Calculated properties

r2SCAN predicts that a Ga dopant on a Si site (site 2 of 3) in WSiC₂ [P3m1] (1 in every 12 substituted) has a substitution energy E_sub of 0.98 eV.
PBE predicts that the (1 1 0) facet of intermetallic Ni₃Cu₂Al₅ [P4/mmm] (film 6.2 angstroms in thickness) has a workfunction of 4.70 eV.
PW91 predicts that the (110) surface of L10 FeNi [P4/mmm] (8.7 Å film) has a magnetic moment of 1.68 Bohr magnetons per atom.
rev-vdW-DF2 predicts that the scandium indium aluminum nitride ScInAl₂N₄ [R3̄m] has a computed bandgap energy of 1.47 eV.